Relaxed structures from a DFT study of a free-standing 0.84 nm diameter [0001] nanowire of Ni2Al3 (P-3m1); 20 atoms per repeat

They can include metastable forms, forms that only their symmetry keeps from distorting, and reference structures, such as a clean host or a free molecule. Many lattices were held, and may come from another functional.

A wire (12 Al and 8 Ni atoms), relaxed in PBEsol:
20
Lattice="4.8657 0 0 0 18.3 0 0 -9.15 15.8483" pbc="T F F"
Ni 0.741 5.154 4.737
Al 3.17 5.162 4.68
Al 1.729 3.147 5.711
Ni 4.168 3.221 5.734
Ni 4.124 7.046 5.829
Al 1.695 7.091 5.794
Al 4.68 1.261 6.871
Al 0 5.143 6.941
Al 3.169 3.225 8.009
Ni 0.698 7.149 8.001
Ni 0.76 3.195 8.067
Al 3.137 7.206 8.054
Al 1.803 1.213 9.137
Ni 4.212 1.306 9.119
Al 1.697 5.176 9.136
Ni 4.106 5.142 9.19
Al 0.185 7.144 10.268
Al 0 3.14 10.409
Ni 0.654 5.175 11.353
Al 3.062 5.205 11.442

A wire (12 Al and 8 Ni atoms), relaxed in r2SCAN:
20
Lattice="4.8657 0 0 0 18.3 0 0 -9.15 15.8483" pbc="T F F"
Ni 0.743 5.162 4.732
Al 3.169 5.158 4.686
Al 1.728 3.157 5.718
Ni 4.168 3.22 5.739
Ni 4.123 7.046 5.819
Al 1.697 7.087 5.799
Al 4.679 1.268 6.886
Al 0 5.147 6.933
Al 3.172 3.221 8.016
Ni 0.697 7.145 8.004
Al 3.138 7.195 8.048
Ni 0.76 3.201 8.061
Al 1.793 1.219 9.122
Ni 4.203 1.295 9.129
Al 1.694 5.173 9.142
Ni 4.106 5.144 9.182
Al 0.187 7.128 10.269
Al 0 3.146 10.399
Ni 0.663 5.172 11.367
Al 3.073 5.216 11.429
